Calculated properties

La3BiO (R-3m) / r²SCAN / lattice parameter along the a axis: 7.166 Å / c-axis lattice parameter: 8.801 Å
tetragonal Rb4HfTe4 (I-42m, #121), Te-site P (P_Te), 1 in 16 / HSE / lattice parameter along the a axis: 7.526 Å / c-axis lattice parameter: 14.72 Å / average distance from the dopant atom to the nearest neighboring atom: 2.462 Å / relative change in volume per atom: -0.857 %
monoclinic FePd3Au (C2/c, #15) / r²SCAN / lattice parameter along the a axis: 4.780 Å / unit-cell edge length b: 13.84 Å / c-axis lattice parameter: 4.782 Å
CrVO4-type indium phosphate, In-site Ga (Ga_In), 1 in 8 / r²SCAN / lattice parameter along the a axis: 5.317 Å / unit-cell edge length b: 7.989 Å / c-axis lattice parameter: 6.731 Å / mean distance between the dopant and its 6 nearest neighbours: 2.022 Å / relative change in volume per atom: -2.002 %